Calculated properties

We ran SCAN+rVV10 on triclinic BaGe7As10P2 in P-1 (remark: doubtful: it includes the strain energy of another functional's geometry) and found that its mixing energy relative to BaGe7P12 and BaGe7As12 in the R-3 structure is 5.420 meV/atom.